We ran harmonic free energies on r2SCAN+rVV10//rev-vdW-DF2 on the NO(ads) layer on ZrSi2(021) (Si-term., c < a < b) (0.92 nm² cell) (remark: not checked against measurements; rough, and ignores reactions; a lower bound, as no denser layer was counted) and found that its equilibrium coverage at 200 °C and 10 Pa NO is 10.9 per nm², its equilibrium coverage at 300 °C and 10 Pa NO is 9.8 per nm² and its equilibrium coverage at 400 °C and 10 Pa NO is 8.7 per nm².
When NH3/Mo(111) (1.2 nm² cell) is calculated with harmonic free energies on optB88-vdW//rev-vdW-DF2 (remark: rough, and ignores reactions), the equilibrium coverage at 200 °C and 10 Pa NH3 is 0.8 per nm², the equilibrium coverage at 300 °C and 10 Pa NH3 is 0.0 per nm² and the equilibrium coverage at 400 °C and 10 Pa NH3 is 0.0 per nm².
When NH3/RuSi(110), CsCl-type, Ru/Si-terminated surface (0.97 nm² cell) is calculated with harmonic free energies on RPBE//rev-vdW-DF2 (remark: not checked against measurements; rough, and ignores reactions), the equilibrium coverage at 200 °C and 10 Pa NH3 is 0.0 per nm², the equilibrium coverage at 300 °C and 10 Pa NH3 is 0.0 per nm² and the equilibrium coverage at 400 °C and 10 Pa NH3 is 0.0 per nm².
When an adlayer of NH3 on Al/Co-terminated CoAl(110) (0.91 nm² cell) is calculated with harmonic free energies on rev-vdW-DF2 (remark: not checked against measurements; rough, and ignores reactions), the equilibrium coverage at 200 °C and 10 Pa NH3 is 0.0 per nm², the equilibrium coverage at 300 °C and 10 Pa NH3 is 0.0 per nm² and the equilibrium coverage at 400 °C and 10 Pa NH3 is 0.0 per nm².